{"formula": "D022 Al3Hf(112) with one adsorbed N atom per cell", "case": "116 Å² surface cell", "xc": "PBEsol + Boltzmann transport", "remark": "the same calculation in r2SCAN missed its lab check on pure metals", "drift-momentum loss fraction 1 − p on electron scattering (specular = 0)": 0.895, "one surface's contribution to (ρ − ρ_0)d in a thick film, averaged over all current directions [μΩ cm nm]": 23.65, "Δρ·d per surface, thick-film limit, I ∥ [111̄] [μΩ cm nm]": 29.92, "Δρ·d per surface, thick-film limit, I ∥ [11̄0] [μΩ cm nm]": 17.41, "diffuse scattering cross-section per defect, σ_diff [Å²]": 21.1, "Δ(ρt) relative to the clean surface, per defect per nm² [μΩ cm nm]": 5.57}